| Crystal | Space group | Theory | Elongation of the equilibrium shape | Flatness of the equilibrium shape | Share of the equilibrium shape on its main form of face [%] | Mean surface energy of the equilibrium shape [J/m²] | Formation energy of a 5 nm particle [eV per atom] | Sphericity of the equilibrium shape |
|---|---|---|---|---|---|---|---|---|
| KAg2AsO4 | I-42m | r2SCAN+rVV10 | 1 | 1.17 | 63 | 0.54 | -1.108 | 0.90 |